{"compound": "O8Zn6Zr", "space_group": "Fm-3m, no. 225", "method": "DFT (PBEsol)", "remark": "doubtful", "average high-frequency dielectric constant": 5.168, "orientationally averaged refractive index in the long-wavelength limit": 2.273}
{"compound": "AlHfTi6", "space_group": "P-6m2, no. 187", "system": "+1% biaxial strain in the (0001) plane", "method": "PET-OMat-S (machine-learned potential)", "atomic volume [Å3/atom]": 18}
{"compound": "SnCGe2", "space_group": "P-4m2", "method": "DFT (r2SCAN)", "remark": "doubtful", "electronic density of states near the Fermi level (within about 0.2 eV) [states/eV per atom]": 0.360}
{"compound": "Cl6MgRbRh", "space_group": "P312, no. 149", "method": "DFT (LDA)", "remark": "doubtful: it includes the strain energy of another functional's geometry", "ΔHf [eV atom⁻¹]": -1.5}